First-principles data

Ca2Ni3O8 [C2/m] by HSE06 hybrid DFT → calculated E_gap 2.47 eV
Y4N2Se2S [C2/m] by HSE06 hybrid DFT → calculated E_gap 2.38 eV
NaPb2NpBr8 [P2/m] by r2SCAN+U → calculated E_gap 2.69 eV
CaCoNiP2 [I-4m2] by r2SCAN meta-GGA → calculated E_gap 0.00 eV
t-HfO2 by HSE06 hybrid DFT → calculated E_gap 6.37 eV; vs observed: HfO2 (phase not stated): band gap 5.65 eV (300 K)
AgTeO4 [P-1] by HSE06 hybrid DFT → calculated E_gap 1.76 eV
CsAuUS3 [Cmcm] by HSE06 hybrid DFT → calculated E_gap 2.31 eV
EuCrTeO6 [P-31c] by r2SCAN meta-GGA → calculated E_gap 0.07 eV
ZnCoGe2O6 [P21/c] by HSE06 hybrid DFT → calculated E_gap 3.07 eV
Fr3PdH5 [P4/mbm] by r2SCAN meta-GGA → calculated E_gap 2.28 eV
CeAl4C4 [I4/m] by HSE06 hybrid DFT → calculated E_gap 0.77 eV
C7H10N6O8S [P-1] by HSE06 hybrid DFT → calculated E_gap 2.62 eV